crystal & symmetry & case & method & remark & specific surface energy [J/m^2] \\
\hline
orthorhombic ordered K$_{0.5}$Li$_{0.5}$CuCl$_{2}$(001) surface & I222 & 16.0 Å film & mBEEF & doubtful: it includes the strain energy of another functional's geometry & 0.13 \\
tetragonal CdSiN$_{2}$(110) surface & I$\bar{4}$2d & 10.1 Å film & GGA-PBEsol & - & 1.95 \\
tetragonal Ni$_{6}$GeTe$_{2}$(100) surface & I4mm & 7.4 Å film & r²SCAN & - & 1.09 \\
monoclinic Tl$_{2}$ReCl$_{2}$Br$_{4}$(001) surface & C2/m & 11.8 Å film & SevenNet-0 (machine-learned potential) & not the ground state & 0.01 \\
CsCl-type UAs(110) surface & - & 14.6 Å film & MS1 & doubtful: it includes the strain energy of another functional's geometry & 1.02 \\
orthorhombic ordered Sc$_{0.6}$In$_{0.2}$Ga$_{0.2}$N(010) surface & Imm2 & 4.5 Å film & MS0 & doubtful: it includes the strain energy of another functional's geometry & 0.97 \\
Co2Pd3Ni4 & C2/m & (110) surface, 10.2 Å film & r2SCAN+rVV10 & doubtful: it includes the strain energy of another functional's geometry & 2.50 \\
tetragonal MgSO$_{4}$(110) surface & I4$_{1}$/amd & 9.3 Å film & HISS & doubtful: it includes the strain energy of another functional's geometry & 0.45 \\
cubic Rh$_{2}$ZnGe(110) surface & Fm$\bar{3}$m & 10.6 Å film & optB86b-vdW & doubtful: it includes the strain energy of another functional's geometry & 1.42 \\
cubic TiCo$_{2}$Si(110) surface & Fm$\bar{3}$m & 4.0 Å film & GGA-PBEsol & - & 2.09 \\
monoclinic MgRuO$_{4}$(001) surface & P2/c & 10.1 Å film & MACE-MPA-0 (machine-learned potential) & - & 0.73 \\
hexagonal YTlSeTe(11$\bar{2}$0) surface & P$\bar{6}$m2 & 8.4 Å film & mBEEF & doubtful: it includes the strain energy of another functional's geometry & 0.41 \\